Simulation summary

At the DFT-PBEsol level, the band of the antisymmetric Si-Cl stretch of Cl bonded to Si (2 modes per cell) at the reacting site after the step SiHCl3(g) → SiCl3* + H* (at the two atoms of one dimer (bare Si and bare Si)) on clean Si(001)-(2×1) surface (lateral cell size 2.4 nm²) (remark: the product may have lower forms) shows an intensity-weighted mean harmonic frequency of 554 1/cm.